Crystal, Space group, Case, Method, Result
LaIrSiP, P4/nmm, "Cu substituting for Ir, 1 in 8", DFT-r2SCAN, density of states within about 0.4 eV of the Fermi energy 0.367 states/eV per atom
Hf3ZrNi4Ga2Sb2, #5, -, DFT-r2SCAN, V/N 17.7 A^3/atom